Computed values

crystal & symmetry & case & theory & harmonic average of the effective mass of holes over crystal directions [m₀] \\
\hline
Hf$_{3}$ZrS$_{5}$Se$_{3}$ & Cm & +1% biaxial strain parallel to (100) & rev-vdW-DF2 & 0.419 \\